Calculated properties

Crystal  Case  Functional  Remark  Metastable transition level above valence band (+2/+1) [eV]  Metastable transition level below conduction band (+2/+1) [eV]
baddeleyite-type hafnia  C_O–F_i complex  DFT-HSE06  C_O–F_i(+1) can rearrange into a lower defect; C_O–F_i can rearrange into a lower defect  2.86  2.83